Calculated properties

At the transition-state theory on r²SCAN+rVV10 level, the reaction [C2H2N3]* + Ru(tmm)(CO)3 → [C2H2N3]Ru(tmm)(CO)2* + CO (Ru(tmm)(CO)3 = tricarbonyl(trimethylenemethane)ruthenium) at a full inhibitor layer of 1,2,4-triazole (bound by triazole → C2H2N3* + ½ H2; 5.4 per nm²), less one molecule per cell, on clean copper (111) surface (1.48 nm² surface unit cell, gas-phase pressure of 10 Pa) (remark: not checked against measurements; with estimated vibrations) shows an activation energy from the local Arrhenius slope for gaseous product desorption at 250 °C of 0.28 eV, a log10 of the prefactor of desorption of the gaseous product in s⁻¹ at 250 °C of 14.5 and a decadic logarithm of the rate constant for release of the gaseous product from the surface in s⁻¹ at 250 °C of 11.7. According to transition-state theory on optB88-vdW//r²SCAN+rVV10, the reaction C5H13O3Si* + H2O → C5H14O3Si + OH* at a full inhibitor layer of trimethoxy(propyl)silane (bound by Si(nPr)(OMe)3 + H* → SiC5H13O2* + CH4O; 1.8 per nm²) on TiN(111) terminated by a full O overlayer where the next N plane would sit, with one H per three O (1.62 nm² surface unit cell, gas-phase pressure of 10 Pa) (remark: r2SCAN+rVV10 missed its lab check on layers' densities and losses) has an activation energy from the local Arrhenius slope for gaseous product desorption at 250 °C of 1.75 eV and a decadic logarithm of the rate constant for release of the gaseous product from the surface in s⁻¹ at 250 °C of 1.7. At the transition-state theory on rev-vdW-DF2//r²SCAN+rVV10 level, the reaction Ru(tmm)(CO)3 → C7H5O3Ru* + H* (by C-H scission, and then H2O leaves to the gas; Ru(tmm)(CO)3 = tricarbonyl(trimethylenemethane)ruthenium) at a full inhibitor layer of ethanol (bound by EtOH + OH* → C2H5O* + H2O; 5.7 per nm²), less one molecule per cell, on wurtzite CoO(0001) with 5.7 bridging OH per nm² (a model of cobalt's native oxide) (1.40 nm² cell, gas at 10 Pa) (remark: not checked against measurements; other bonds change too; the inhibitors move aside, over an unknown barrier; this method nearly closes the oxide's gap; with estimated vibrations) shows an activation energy from the local Arrhenius slope for gaseous product desorption at 250 °C of 1.14 eV and a decadic logarithm of the rate constant for release of the gaseous product from the surface in s⁻¹ at 250 °C of 5.8. According to transition-state theory on optB88-vdW//r²SCAN+rVV10, the reaction FC6H4NH2* → FC6H4NH2 at a full inhibitor layer of FC6H4NH2 (bound by FC6H4NH2 + OH* → C6H5NF* + H2O; 3.3 per nm²) on amorphous HfO2 with 6.7 OH per nm² (1.19 nm² cell) (remark: r2SCAN+rVV10 missed its lab check on layers' densities and losses; one patch of a glass that a learned potential made) has an activation energy from the local Arrhenius slope for gaseous product desorption at 250 °C of 1.27 eV and a decadic logarithm of the rate constant for release of the gaseous product from the surface in s⁻¹ at 250 °C of 5.8. At the transition-state theory on rev-vdW-DF2//r²SCAN+rVV10 level, the reaction MoH(C5H5)2* + H2 → MoH2(C5H5)2* + H* (with that H on an atom that held the fragment, and then MoC10H12 leaves to the gas) on amorphous SiO2 with 4.1 OH per nm², carrying the product of O-H* + MoCp2H2 → O-MoH(C5H5)2* + H2 (1.45 nm² cell, gas at 10 Pa) (remark: not checked against measurements; one patch of a glass that a learned potential made; the precursor's own reaction is doubtful; the slab has a lower form) shows an activation energy from the local Arrhenius slope for gaseous product desorption at 250 °C of 1.00 eV and a decadic logarithm of the rate constant for release of the gaseous product from the surface in s⁻¹ at 250 °C of 9.0. According to transition-state theory on HSE06-D3(BJ)//r²SCAN+rVV10, the reaction MoH2(C5H5)* + H2 → MoH3* + CpH on Si(100)-(2×1), with one H on each dimer atom, carrying the product of Si-H* + MoCp2H2 → Si-MoH2(C5H5)* + CpH (1.18 nm² cell, gas at 10 Pa) (remark: not checked against measurements; the precursor's own reaction is doubtful) has an activation energy from the local Arrhenius slope for gaseous product desorption at 250 °C of 2.95 eV and a decadic logarithm of the rate constant for release of the gaseous product from the surface in s⁻¹ at 250 °C of -10.3. According to transition-state theory on r²SCAN+rVV10, the reaction N-H* + Ru(EtCp)2 → N-Ru(EtCp)* + EtCpH (Ru(EtCp)2 = bis(ethylcyclopentadienyl)ruthenium) on θ-TaN(0001) slab with a complete layer of NH sitting where the next N atoms would be (0.89 nm² surface unit cell, gas-phase pressure of 10 Pa) (remark: not checked against measurements; its electronic state is in doubt) has an activation energy from the local Arrhenius slope for gaseous product desorption at 250 °C of 0.63 eV, a log10 of the prefactor of desorption of the gaseous product in s⁻¹ at 250 °C of 17.0 and a decadic logarithm of the rate constant for release of the gaseous product from the surface in s⁻¹ at 250 °C of 11.0. According to transition-state theory on r²SCAN+rVV10, the reaction Ru(cymene)(chd·H)* + H2 → RuH(cymene)* + chd·H2 on a-TiO₂:OH (4.1 per nm²) with O-Ru(cymene)(chd·H)* from the O-H* + Ru(cymene)(chd) step (1.46 nm² surface unit cell, gas-phase pressure of 10 Pa) (remark: not checked against measurements; one patch of a glass that a learned potential made) has an activation energy from the local Arrhenius slope for gaseous product desorption at 250 °C of 0.86 eV, a log10 of the prefactor of desorption of the gaseous product in s⁻¹ at 250 °C of 17.0 and a decadic logarithm of the rate constant for release of the gaseous product from the surface in s⁻¹ at 250 °C of 8.7. At the transition-state theory on rev-vdW-DF2//r²SCAN+rVV10 level, the reaction [C6H5N]H* + Mo(NtBu)2(NMe2)2 → [C6H5N]Mo(NtBu)2(NMe2)* + HNMe2 (Mo(NtBu)2(NMe2)2 = bis(tert-butylimido)bis(dimethylamido)molybdenum) at a full inhibitor layer of aniline (bound by aniline → C6H6N* + ½ H2; 2.7 per nm²) on clean tungsten (110) surface (1.48 nm² surface unit cell, gas-phase pressure of 10 Pa) (remark: not checked against measurements; with estimated vibrations) shows an activation energy from the local Arrhenius slope for gaseous product desorption at 250 °C of 0.58 eV and a decadic logarithm of the rate constant for release of the gaseous product from the surface in s⁻¹ at 250 °C of 11.3. At the transition-state theory on ωB97M-V//r²SCAN+rVV10 level, the reaction MoH2(C5H5)* + H2 → MoH3* + CpH on amorphous Al2O3 with 7.2 OH per nm², carrying the product of O-H* + MoCp2H2 → O-MoH2(C5H5)* + CpH (1.11 nm² cell, gas at 10 Pa) (remark: not checked against measurements; one patch of a glass that a learned potential made; the slab has a lower form) shows an activation energy from the local Arrhenius slope for gaseous product desorption at 250 °C of 2.25 eV and a decadic logarithm of the rate constant for release of the gaseous product from the surface in s⁻¹ at 250 °C of -3.0. At the transition-state theory on rev-vdW-DF2//r²SCAN+rVV10 level, the reaction N-H* + Mn(iPr-amd)2 → N-Mn(iPr-amd)* + HiPr-amd (Mn(iPr-amd)2 = bis(N,N'-diisopropylacetamidinato)manganese) on a-Si₃N₄ with 4.3 NH₂/nm² and 4.3 NH/nm² (2.33 nm² surface unit cell, gas-phase pressure of 10 Pa) (remark: not checked against measurements; its edge-sharing tetrahedra may be unusually reactive; one patch of a glass that a learned potential made; the slab has a lower form) shows an activation energy from the local Arrhenius slope for gaseous product desorption at 250 °C of 1.06 eV and a decadic logarithm of the rate constant for release of the gaseous product from the surface in s⁻¹ at 250 °C of 9.6. At the transition-state theory on optB88-vdW//r²SCAN+rVV10 level, the reaction C5H7O2* + H2 → Hacac + H* at a full inhibitor layer of acetylacetone (enol) (bound by Hacac → C5H7O2* + ½ H2; 2.4 per nm²) on clean platinum (111) surface (1.67 nm² surface unit cell, gas-phase pressure of 10 Pa) (remark: r2SCAN+rVV10 missed its lab check on layers' densities and losses) shows an activation energy from the local Arrhenius slope for gaseous product desorption at 250 °C of 0.95 eV and a decadic logarithm of the rate constant for release of the gaseous product from the surface in s⁻¹ at 250 °C of 9.0. According to transition-state theory on r²SCAN+rVV10, the reaction C6H5* + H2 → C6H6 + H* at a full inhibitor layer of C6H6 (bound by C6H6 → C6H5* + ½ H2; 2.6 per nm²) on clean molybdenum (110) surface (1.54 nm² surface unit cell, gas-phase pressure of 10 Pa) (remark: this method missed its lab check on layers' densities and losses) has an activation energy from the local Arrhenius slope for gaseous product desorption at 250 °C of 2.32 eV, a log10 of the prefactor of desorption of the gaseous product in s⁻¹ at 250 °C of 17.4 and a decadic logarithm of the rate constant for release of the gaseous product from the surface in s⁻¹ at 250 °C of -5.0. At the transition-state theory on optB88-vdW//r²SCAN+rVV10 level, the reaction Ge-H* + MoCl5 → Ge-MoCl4* + HCl on Ge(100)-(2×1):H with one H per dimer atom (1.28 nm² surface unit cell, gas-phase pressure of 10 Pa) (remark: not checked against measurements) shows an activation energy from the local Arrhenius slope for gaseous product desorption at 250 °C of 0.17 eV and a decadic logarithm of the rate constant for release of the gaseous product from the surface in s⁻¹ at 250 °C of 12.9. At the transition-state theory on optB88-vdW//r²SCAN+rVV10 level, the reaction C3H9OSi* + H* → C3H10OSi at a full inhibitor layer of (dimethylamino)trimethylsilane (bound by SiMe3(NMe2) + H* → SiC3H9* + C2H7N; 2.8 per nm²) on OH-terminated wurtzite ZnO(0001) with a bridging hydroxyl density of 5.6 nm⁻² (surface cell area 1.44 nm²) (remark: r2SCAN+rVV10 missed its lab check on layers' densities and losses; the polar slab has an unscreened field) shows an activation energy from the local Arrhenius slope for gaseous product desorption at 250 °C of 1.56 eV and a decadic logarithm of the rate constant for release of the gaseous product from the surface in s⁻¹ at 250 °C of 3.2. According to transition-state theory on optB88-vdW//r²SCAN+rVV10, the reaction O-H* + SiMe3(NMe2) → O-SiMe3* + HNMe2 (SiMe3(NMe2) = (dimethylamino)trimethylsilane) on amorphous Ta₂O₅ film surface with an areal OH density of 4.7/nm² (1.27 nm² surface unit cell, gas-phase pressure of 10 Pa) (remark: not checked against measurements; one patch of a glass that a learned potential made; the slab has a lower form) has an activation energy from the local Arrhenius slope for gaseous product desorption at 250 °C of 0.44 eV.